Computed values

Crystal	Space group	Case	Method	Remark	Result	lab value
Cs₃RbCa₂H₈	Amm2	-	r2SCAN	-	conduction-band effective mass 0.74 m0	-
Co₉B₂CSn₃	P-3m1	-	r2SCAN	-	volume 11.2 Å³ per atom	-
NaLiBa₂H₆	P4/mmm	Cd_{Na}, site fraction 1/4	MVS	-	calculated largest energy gap near the Fermi level 2.913 eV; calculated energy gap between occupied and unoccupied states 0.000 eV	-
KYbS₂	-	(11-20)-oriented slab, approximately 8 Å thick	BEEF-vdW	4f levels left out	E_vac − E_VBM 4.82 eV	-
Mg₃Y₃IrPt₂	P31m	Pt_{Mg}⁰, 27 atoms per supercell	v2-sregTM	-	density of states within about 0.4 eV of the Fermi energy 0.620 states/eV per atom	-
Ni₆AuZn₅	P2/m	V_{Zn}⁰ (next to 8 Ni and 4 Zn), vs. pure elements, 24 atoms/cell	LDA	doubtful: it includes the strain energy of another functional's geometry	energy of formation 3.31 eV	-
Li₂AcBS₄(100) surface	I-42m	thickness t = 12.6 Å	r2SCAN	-	E_vac − E_VBM 6.19 eV	-
wolframite-type magnesium molybdate	-	Zr_{Mg}, site fraction 1/4	DSH	-	calculated energy gap between occupied and unoccupied states 2.176 eV; total magnetization of the cell 2 μB; maximum spin magnetic moment on a single atom 0.608 μB	-
NaPbIrH6	F-43m	In substituting for Pb, 1 in 4	PBEsol	-	calculated largest energy gap near the Fermi level 1.160 eV; calculated energy gap between occupied and unoccupied states 0.000 eV	-
Fe₂CoSn₃	Cmmm	-	PBEsol	-	net spin moment 0.42 μB per atom	-
ordered PbSe₀.₅Te₀.₅(001) surface	I4₁/amd	thickness t = 9.4 Å	r2SCAN	-	surface formation energy 0.27 J/m^2	-
LiZrPtGa	F-43m	-	PBEsol	-	calculated minimum vertical band gap 1.766 eV	-
Ag2In2GeSe6	Cc	V substituting for Ge, 1 in 4	PBEsol	doubtful: the moment doesn't fit the electron count, so bands are partly filled on this k-mesh	total magnetization of the cell 0.889 μB; maximum spin magnetic moment on a single atom 0.806 μB	-
Ti₂GaC	R3m	-	PBEsol	-	second-order elastic constant C33 284.1 GPa; second-order elastic constant C44 100.1 GPa; Poisson's ratio (Hill) 0.200	-
Hf₂PtGe₂(010) surface	C2/m	thickness t = 8.1 Å	BEEF-vdW	doubtful: it includes the strain energy of another functional's geometry	surface formation energy 1.77 J/m^2	-
YScSe₂	P4/mmm	-	r2SCAN	-	unit-cell edge length a 3.983 Å; unit cell dimension c 5.631 Å	-
CrPdAs(010) surface	Pnma	thickness t = 7.5 Å	PBEsol	-	net spin moment 1.02 μB per atom	-
alpha-cristobalite silica	-	C_{Si}, site fraction 1/16	HSE06	-	calculated largest energy gap near the Fermi level 7.430 eV; calculated energy gap between occupied and unoccupied states 7.430 eV	undoped SiO2 (phase not stated): band gap 9.0 eV (indirect)
Ti2In2N	R-3m	neutral N interstitial, 35-atom cell	HSEsol	-	density of states within about 0.4 eV of the Fermi energy 0.342 states/eV per atom	-
Cu2Sn2P3Sb	C2	-	HSE06	-	density of states within about 0.4 eV of the Fermi energy 0.330 states/eV per atom	-
Ir3Ni7	C2/m	(100) surface, 12.6 Å film	HSE06	-	calculated electronic band gap 0.00 eV	-
Ba₂SrCl₆(110) surface	Immm	thickness t = 8.2 Å	HISS	-	calculated electronic band gap 7.13 eV	-
La₂RuFeSi₄(010) surface	Amm2	thickness t = 8.4 Å	HSE06	-	density of states within about 0.2 eV of the Fermi energy 0.281 states/eV per atom; spin polarisation in the vicinity of the Fermi level 17.78 %; maximum spin magnetic moment on a single atom 2.600 μB	-
CsCNSe(100) surface	Pnma	thickness t = 12.1 Å	HSEsol	-	calculated electronic band gap 4.65 eV	-